Simulation summary

formula; symmetry; theory; ΔHf [eV atom⁻¹]
AuHf; P4/nmm; PBEsol; -0.57